Y2MnCo3 (P63/mmc)
functional: r2SCAN
calculated bandgap: 0.00 eV

SrHfTeO6 (P-31c)
functional: r2SCAN
calculated bandgap: 3.70 eV

AsCaPSrZn (Cmc2₁, No. 36)
functional: HSE06
calculated bandgap: 1.45 eV

C₁₄H₇NaO₈ (P1̄, No. 2)
functional: HSE06
calculated bandgap: 2.71 eV